DFT results

Compound	Symmetry	Case	Method	Remark	Result
tetragonal ordered Ca0.25Sr0.75S	#123	(100) plane strained biaxially by +3%	HSE	-	computed band gap 3.40 eV
monoclinic AgAlSe2O8	#12	-	HSE	-	computed band gap 3.76 eV
RbAlPH	P63mc	-3% biaxial strain in the (0001) plane	B3LYP+SOC	without LO-TO splitting	highest optical phonon frequency at Γ 1683 cm⁻¹
cubic ordered InSb0.25As0.75	#221	-	LAK	-	cell volume per atom 25.8 Å³/atom
monoclinic Fe3Ni5	#10	-	mBEEF	-	net magnetic moment μ 1.54 μB/atom
rhombohedral YInSTe	#160	-	GGA-PBEsol	without LO-TO splitting	highest optical phonon frequency at Γ 228 cm⁻¹
monoclinic HgGa2S2Se2	#5	sheared by +1.5% between the [100] and [010] axes	TASK	-	computed minimum direct band gap 2.338 eV
monoclinic TeSe3O8	#5	-	MS-B86bl	-	hole effective mass (harmonic mean over directions) 4.851 m_0